Calculated properties

LaMnNP (P4/nmm), neutral P vacancy, 32-atom cell, from the pure elements
functional: SevenNet-l3i5 (machine-learned potential)
formation energy: 2.82 eV

Ni₃Ge (P6₃/mmc, no. 194), neutral Ni(Ge), 24-site supercell, μ_Ni at the Ni-rich limit
functional: r2SCAN meta-GGA
formation energy: 0.55 eV

FeCaSbO₅ (C2/c, no. 15), neutral Xeᵢ, 32-atom host supercell, chemical potentials taken from the elemental phases
functional: r²SCAN+rVV10
remark: doubtful: it includes the strain energy of another functional's geometry
formation energy: 4.94 eV

CuGd₂S₂Te₂O₁₄ (P1̄, no. 2), neutral V(O) (site 7 of 7), 42-atom host supercell, chemical potentials taken from the elemental phases
functional: r2SCAN meta-GGA
formation energy: 3.12 eV